DFT results

| formula | symmetry | system | method | remark | result |
|---|---|---|---|---|---|
| La3Ag3Zn8 | C2/m | neutral vacant La site (site 2 of 2), 28-atom cell, from the pure elements | r2SCAN+SOC | doubtful: it includes the strain energy of another functional's geometry | defect formation energy 3.22 eV |
| MgHg3Te4 (11-20) | R3m | 6.9 Å film | r²SCAN | - | E_vac − E_CBM 3.94 eV |
| SnPtS2Te2 | Imm2 | Sb substituting for Te (next to 2 Pt and 1 Sn), 1 in 8 | HSE06 | - | N(E) within ~0.4 eV of EF 0.149 states/eV per atom |
| Sc3IrGa3 | C2/m | Hg substitutional on Ga (next to 1 Ga and 3 Ir), 1 in 18 | r²SCAN | - | lattice parameter a 10.18 Å; b 3.939 Å; cell length c 13.90 Å; average distance from the impurity site to the 4 nearest atoms 2.728 Å; ΔV_atom/V_atom 0.801 % |
| Sr5Pt2Sn | I4/mcm | - | PET-OMat-S (machine-learned potential) | - | B0 32 GPa |
| chalcopyrite CdGeP2 | I-42d | Zn substituting for Ge, 1 in 8 | PBEsol | - | substitution energy 1.11 eV |
| Mg8YZn4 | C2/m | - | HISS | - | N(E) within ~0.4 eV of EF 0.269 states/eV per atom |
| Mg3CdSn2O8 | Pm | - | SevenNet-l3i5 (machine-learned potential) | - | V/N 12.1 A^3/atom |
| La2Ir3RhSi4 | C222 | Al substitutional on Si (next to 4 Ir and 1 Si), 1 in 12 | r²SCAN | - | substitution energy 0.29 eV |
| Fe2ZnAl | I-4m2 | - | mBEEF | - | N(E) within ~0.2 eV of EF 0.562 states/eV per atom; average Fermi velocity 3.980 10⁵ m/s; spin polarization near the Fermi level -50.68 %; largest atomic spin magnetic moment 2.582 Bohr magnetons |
| Hf4MoGe3 (1 0 1) | I4/mcm | 9.3 Å film | r²SCAN | - | mean nearest-neighbour distance 2.678 Å; slab thickness between the outermost nuclei 8.076 Å; shortest interatomic distance 2.495 Å |
| Sn2GeSi2 | P-1 | Bi substitutional on Sn (next to 1 Ge, 2 Si and 1 Sn), 1 in 12 | r²SCAN | - | N(E) within ~0.4 eV of EF 0.165 states/eV per atom |
| TiPdNi4 | F-43m | Au substitutional on Pd, 1 in 4 | AM05 | doubtful: it includes the strain energy of another functional's geometry | substitution energy -0.06 eV |
| SnPt2STe5 | Cm | - | r2SCAN+SOC | - | N(E) within ~0.4 eV of EF 0.273 states/eV per atom |
| Sc4AsTe4 | C2/m | - | PBEsol | - | lowest Γ-point phonon frequency excluding acoustic modes (imaginary reported as negative) 65.99 1/cm |
| ZrPtSSe3 | Pm | neutral S-on-Se antisite (site 3 of 3), 24-atom cell, from the pure elements | HSE06+D3(BJ) | doubtful: it includes the strain energy of another functional's geometry | defect formation energy -0.33 eV |